{"formula": "GaCuSeS", "sg": "I2_12_12_1", "case": "F at the S position (F_{S}), at the allowed chemical potentials that minimize its formation energy", "xc": "r2SCAN with HSE06 band edges", "formation energy (charge +1, Fermi level at VBM) [eV]": 0.66, "formation energy (charge 0, Fermi level at VBM) [eV]": 2.19, "formation energy (charge -1, Fermi level at VBM) [eV]": 3.07}
{"formula": "scandium(III) sulfide", "sg": "P-1", "case": "Hf at the Sc position (Hf_{Sc}), atomic position 2i: 0.33, 0.84, 0.48", "xc": "r2SCAN with HSE06 band edges", "(+/0) defect level above the top of the valence band [eV]": 2.19, "(+/0) defect level below the bottom of the conduction band [eV]": 0.04}
{"formula": "CuSmSi", "sg": "P6_3/mmc", "case": "(10-10)-oriented surface, outermost layer a half layer of Sm, subsurface CuSi", "xc": "r2SCAN meta-GGA", "surface energy γ [J/m²]": 1.8}
{"formula": "wurtzite-derived WZn3N4", "case": "Zn vacancy (V_{Zn}), Wyckoff 2a, (x, y, z) = (0, 0.17, 0), μ_i fixed by the compound's decomposition products", "xc": "r2SCAN with HSE06 band edges", "remark": "further charges may be stable", "formation energy (charge -1, Fermi level at VBM) [eV]": 5.97, "formation energy (charge -2, Fermi level at VBM) [eV]": 6.73}
{"formula": "BaSn(PO4)2", "sg": "C2/m", "expt.": "optical gap = 3.65 eV (UV absorption edge, UV-Vis absorption)", "xc": "r2SCAN meta-GGA", "calculated VBM–CBM gap [eV]": 4.8}
{"formula": "GaVMn2", "sg": "Fm-3m", "case": "(111)-oriented surface, outermost layer a half layer of Mn, subsurface Ga", "xc": "r2SCAN meta-GGA", "work function φ [eV]": 3.7}
{"formula": "rutile tin dioxide", "case": "Ta-Al pair (Ta_{Sn}–Al_{Sn})", "xc": "HSE06 hybrid DFT", "pairing energy (energy released on pairing) for (Al_{Sn}–Ta_{Sn})^{+} from Al_{Sn}^{0} + Ta_{Sn}^{+} [eV]": 0.13, "pairing energy (energy released on pairing) for (Al_{Sn}–Ta_{Sn})^{0} from Al_{Sn}^{-} + Ta_{Sn}^{+} [eV]": 0.50}
{"formula": "Au2PdF8", "sg": "P2_1/c", "case": "(010)-oriented surface, outermost layer F, subsurface Au", "xc": "r2SCAN meta-GGA", "occupied surface-state energy relative to the VBM [eV]": 0.13, "directionally averaged tensile surface stress [N/m]": -0.1}